## MgPd2Bi (space group P4/mmm)
r2SCAN results
plasma frequency: 5.45 eV
rms Fermi velocity: 7.70 ×10⁵ m/s
resistivity times mean free path: 13.5 ×10⁻¹⁶ Ω m²
lowest plasma frequency: 5.07 eV
highest plasma frequency: 5.63 eV
resistivity times mean free path along best axis: 13.1 ×10⁻¹⁶ Ω m²